First-principles data

Within LAK on r2SCAN geometries, a Zn atom (bonded to 3 O; to 4 O without the defect; 1.96 Å from the defect) at an O vacancy (charge 0; the missing O was bonded to 1 In and 3 Zn; nearest metals In at 1.5 Å, Zn at 2.0 Å, Zn at 2.1 Å, Zn at 2.2 Å and Ga at 3.9 Å) in amorphous InGaZnO4 (a-InGaZnO4) (remark: such values missed their lab check; a learned potential made the glass) is found to have a C_Q (e²qQ/h) of ⁶⁷Zn of 18.2 MHz.